Computed values

ilmenite-type zinc tin trioxide, Mössbauer signal from 119Sn nuclei
functional: r2SCAN
isomer shift (IS) at the Sn site relative to CaSnO3 or SnO2: 0.24 mm/s
Sn Mössbauer ΔEQ: -0.40 mm/s
electric field gradient Vzz at Sn: 4.83 ×10²¹ V/m²
EFG asymmetry parameter η at the Sn site: 0.00

CaSn(SO4)3 (space group R3c, no. 161), Mössbauer signal from 119Sn nuclei
functional: r2SCAN
isomer shift (IS) at the Sn site relative to CaSnO3 or SnO2: -0.24 mm/s
Sn Mössbauer ΔEQ: 0.13 mm/s
electric field gradient Vzz at Sn: -1.58 ×10²¹ V/m²
EFG asymmetry parameter η at the Sn site: 0.00

Cs2SnSe4 (space group C2/m, no. 12), Mössbauer signal from 119Sn nuclei
functional: r2SCAN+rVV10
isomer shift (IS) at the Sn site relative to CaSnO3 or SnO2: 1.58 mm/s
Sn Mössbauer ΔEQ: 1.18 mm/s
electric field gradient Vzz at Sn: -14.0 ×10²¹ V/m²
EFG asymmetry parameter η at the Sn site: 0.31

Cu2Fe3Sn(PO4)6 (space group P1, no. 1), Mössbauer signal from 119Sn nuclei
functional: r2SCAN
isomer shift (IS) at the Sn site relative to CaSnO3 or SnO2: -0.22 mm/s
Sn Mössbauer ΔEQ: -0.26 mm/s
electric field gradient Vzz at Sn: 2.79 ×10²¹ V/m²
EFG asymmetry parameter η at the Sn site: 0.90

rock salt stannous telluride, Mössbauer signal from 119Sn nuclei
functional: r2SCAN+rVV10
isomer shift (IS) at the Sn site relative to CaSnO3 or SnO2: 3.49 mm/s
Sn Mössbauer ΔEQ: 0.00 mm/s

Ca2Au8Sn (space group C2/m, no. 12), Mössbauer signal from 119Sn nuclei
functional: r2SCAN
isomer shift (IS) at the Sn site relative to CaSnO3 or SnO2: 2.12 mm/s
Sn Mössbauer ΔEQ: 1.25 mm/s
electric field gradient Vzz at Sn: -14.8 ×10²¹ V/m²
EFG asymmetry parameter η at the Sn site: 0.35

stannous hydroxychloride (space group C2/m, no. 12), Mössbauer signal from 119Sn nuclei
functional: r2SCAN+rVV10
isomer shift (IS) at the Sn site relative to CaSnO3 or SnO2: 3.75 mm/s
Sn Mössbauer ΔEQ: 1.44 mm/s
electric field gradient Vzz at Sn: -17.2 ×10²¹ V/m²
EFG asymmetry parameter η at the Sn site: 0.28

SrSn(PO4)2 (space group C2/c, no. 15), Mössbauer signal from 119Sn nuclei
functional: r2SCAN
isomer shift (IS) at the Sn site relative to CaSnO3 or SnO2: -0.18 mm/s
Sn Mössbauer ΔEQ: 0.46 mm/s
electric field gradient Vzz at Sn: -5.39 ×10²¹ V/m²
EFG asymmetry parameter η at the Sn site: 0.39

Cu2HgSnTe2S2 (space group Fmm2, no. 42), Mössbauer signal from 119Sn nuclei
functional: r2SCAN+rVV10
isomer shift (IS) at the Sn site relative to CaSnO3 or SnO2: 1.89 mm/s
Sn Mössbauer ΔEQ: -0.28 mm/s
electric field gradient Vzz at Sn: 3.24 ×10²¹ V/m²
EFG asymmetry parameter η at the Sn site: 0.38

C4H16I4N2O2Sn (space group P2_1/c, no. 14), Mössbauer signal from 119Sn nuclei
functional: r2SCAN+rVV10
isomer shift (IS) at the Sn site relative to CaSnO3 or SnO2: 3.92 mm/s
Sn Mössbauer ΔEQ: 0.43 mm/s
electric field gradient Vzz at Sn: -5.13 ×10²¹ V/m²
EFG asymmetry parameter η at the Sn site: 0.15

Y3RhPd2In2Sn (space group Amm2, no. 38), Mössbauer signal from 119Sn nuclei
functional: r2SCAN
isomer shift (IS) at the Sn site relative to CaSnO3 or SnO2: 1.69 mm/s
Sn Mössbauer ΔEQ: 0.43 mm/s
electric field gradient Vzz at Sn: -5.05 ×10²¹ V/m²
EFG asymmetry parameter η at the Sn site: 0.37

Ca2LaAg2Sn2 (space group R-3m, no. 166), Mössbauer signal from 119Sn nuclei
functional: r2SCAN
isomer shift (IS) at the Sn site relative to CaSnO3 or SnO2: 1.70 mm/s
Sn Mössbauer ΔEQ: 0.11 mm/s
electric field gradient Vzz at Sn: -1.31 ×10²¹ V/m²
EFG asymmetry parameter η at the Sn site: 0.00